DFT results

Sn2CSi in P-4m2, Bi substituting for Sn, 1 in 16 by DFT (r2SCAN) → D(E) averaged from about 0.4 eV below to about 0.4 eV above EF 0.132 states/eV per atom
MnB2 in P6/mmm, #191, Mo_Mn, substituted fraction x = 1/8 by DFT (PBEsol) → D(E) averaged from about 0.4 eV below to about 0.4 eV above EF 0.335 states/eV per atom, spin polarisation in the vicinity of the Fermi level -16.59 %, net spin magnetisation per cell 1.056 μ_B, largest local spin magnetic moment μ_spin 2.313 μ_B
LaNi2B2C in I4/mmm, #139 by DFT (PBEsol) → D(E) averaged from about 0.4 eV below to about 0.4 eV above EF 0.352 states/eV per atom
AlB2-type YB2 in P6/mmm, #191 by DFT (PBEsol) → D(E) averaged from about 0.4 eV below to about 0.4 eV above EF 0.344 states/eV per atom
Pt4GeSi3 in Pmc21, #26, neutral Pt_i, 32 atoms per supercell by DFT (PBEsol) → D(E) averaged from about 0.4 eV below to about 0.4 eV above EF 0.253 states/eV per atom
Ti3C2Si MAX phase, In_Si, substituted fraction x = 1/8 by DFT (PBE) → D(E) averaged from about 0.4 eV below to about 0.4 eV above EF 0.309 states/eV per atom
FeCo5 in P-6m2, #187 by DFT (r2SCAN) → D(E) averaged from about 0.4 eV below to about 0.4 eV above EF 0.820 states/eV per atom, spin polarisation in the vicinity of the Fermi level -71.49 %, largest local spin magnetic moment μ_spin 2.902 μ_B
CoNi in R-3m, #166, neutral Co_Ni, 32 atoms per supercell by DFT (PBEsol) → D(E) averaged from about 0.4 eV below to about 0.4 eV above EF 1.141 states/eV per atom, spin polarisation in the vicinity of the Fermi level -67.76 %, net spin magnetisation per cell 37.57 μ_B, largest local spin magnetic moment μ_spin 1.734 μ_B
WMoN2 in Pmm2, #25, neutral Mo_W, 32 atoms per supercell by DFT (PBE) → D(E) averaged from about 0.4 eV below to about 0.4 eV above EF 0.543 states/eV per atom
In5GaN3As3 in P31m, #157, Ge_In (3-fold site), x_Ge = 20% by DFT (r2SCAN) → D(E) averaged from about 0.4 eV below to about 0.4 eV above EF 0.203 states/eV per atom
Mg2AgCuAs2 in P-4m2, #115, P_As, substituted fraction x = 1/8 by DFT (PBE) → D(E) averaged from about 0.4 eV below to about 0.4 eV above EF 0.098 states/eV per atom
CrMoN2 in P63/mmc, #194 by LAK → D(E) averaged from about 0.4 eV below to about 0.4 eV above EF 0.654 states/eV per atom
Ti4IrNi3Si4 in Pm by DFT (LDA) → D(E) averaged from about 0.4 eV below to about 0.4 eV above EF 0.628 states/eV per atom
Mg3Sn in P63/mmc by revPBE+D3(BJ) → D(E) averaged from about 0.4 eV below to about 0.4 eV above EF 0.391 states/eV per atom
In2GaTe3 in P-3m1, neutral In vacancy, 24-atom cell by DFT (PBEsol) → D(E) averaged from about 0.4 eV below to about 0.4 eV above EF 0.341 states/eV per atom
NbWAl10 in P312, #149 by SCAN (remark: doubtful) → D(E) averaged from about 0.4 eV below to about 0.4 eV above EF 0.271 states/eV per atom